[DFT (r2SCAN)] rhombohedral MnFe3Ge4 in R3: calculated energy band gap = 0.00 eV
[r2SCAN+U] monoclinic Ba8Cu4(NO4)(AsO4)7 in Pm: largest local moment = 0.71 μB, magnetization = 0.00 T, magnetic energy difference ΔE = E_other − E_FM (lowest-energy other order) = -10 meV per magnetic atom
[DFT (r2SCAN)] tetragonal La3V2N6 in I4/mmm: theoretical density = 6.58 g/cm³, signed distance to the hull of all other phases (positive above) = -141 meV atom⁻¹, E_coh per atom = 6.06 eV/atom, DOS at the Fermi level = 0.25 per eV per atom
[r2SCAN+rVV10] rhombohedral Cs4Zr5O12 in R-3m: modulus of elasticity in shear = 35 GPa, modulus of elasticity in tension = 90 GPa
[r2SCAN+U] trigonal Sr2Ca4Mn5TiO18 in P-3: largest local moment = 2.54 μB, magnetization = 0.00 T, magnetic energy difference ΔE = E_other − E_FM (lowest-energy other order) = -28 meV per magnetic atom
[DFT (r2SCAN)] orthorhombic Zr3In in Cmcm: modulus of elasticity in shear = 34 GPa, modulus of elasticity in tension = 92 GPa
[HSE06+D3] Rb2SeS4 in C2: E_f = -0.66 eV/atom
[r2SCAN0] Ba26YO26N in P-3m1: average volume per atom = 20.8 Å³ per atom